Simulation summary

PBE+D3(BJ) gives the (10-10) surface of SiC [P63/mmc] (10.0 Å film) a work function of 6.00 eV. Experimentally, SiC (4H, P63mc) has a work function of 4.5 eV. r²SCAN+D3(BJ) gives an isolated sheet of Se8 Sn3 Ta1 [C2/m, No. 12] (layer count 2) a work function of 5.57 eV. DFT-PBEsol predicts that the (110) surface of InPbTe2 [P4/mmm] (12.6 Å film) has a work function of 4.36 eV. DFT-PBEsol predicts that Sn_Sb in a sheet of aluminum antimonide (substituted fraction x = 1/18) has a work function of 4.10 eV. HSEsol predicts that a (11-20) film of Bi (about 12 Å thick, with Sn for the outermost Bi) (remark: doubtful: this k-mesh is coarse for a metal) has a work function of 4.07 eV. BLYP gives rocksalt hafnium nitride(001) surface [Fm3̄m, No. 225] (11.2-Å-thick slab) a work function of 1.73 eV. In experiments on HfN (Fm-3m), the work function is 3.7 eV. DFT-PBE predicts that Ag1 Pt2 Zn1(110) surface [P4/mmm, No. 123] (4.0-Å-thick slab) has a work function of 5.04 eV. DFT-r2SCAN gives the (10-10) surface of HfNbAlC [P-3m1] (11.1 Å film) a work function of 3.94 eV. DFT-PBE gives Ag1 Al2 Pd1(110) surface [Fm3̄m, No. 225] (6.6-Å-thick slab) a work function of 4.67 eV. RPBE predicts that a slab cut parallel to the (110) plane of Bi1 Na1 (~12 Å thick ({100} of the parent cubic lattice), outermost Na replaced by Li) has a work function of 3.93 eV. WC predicts that an isolated sheet of Se4 Ta1 W1 [C2/m, No. 12] (layer count 2) has a work function of 5.50 eV. DFT-PBEsol gives the (112̄0) surface of gray antimony (Sb) (19.5-Å-thick slab) a work function of 4.41 eV. Measurements on Sb (R-3m) find a work function of 4.7 eV.